## Si(001)–Si4O5N2 interface, added F atom (bonded to 1 Si at 1.58 Å; 3.9 Å into the amorphous Si4O5N2 from the interface) at an O vacancy with added F (charge 0; spin moment 1 μB; 2.1 Å into the amorphous Si4O5N2 from the interface) in a stack
HSE06 results
remark: one small model of the interface
intrinsic-atomic-orbital (IAO) charge of F (ground state): -0.54 e